- diamond cubic Si, B_{Si}–Mn_{i} complex, charge +1, C3v symmetry, local vibrational mode: the only one: r²SCAN harmonic vibrational frequency 654 cm-1, harmonic mode frequency ω (64-site supercell, Brillouin zone sampled at one point) 660 cm-1, harmonic wavenumber ν̃ after ¹¹B → ¹⁰B isotope substitution of the defect boron atom 682 cm-1, wavenumber ν̃ in the harmonic approximation (Si-30 replacing one Si-28 atom 2.10 Å away from the defect's B) 652 cm-1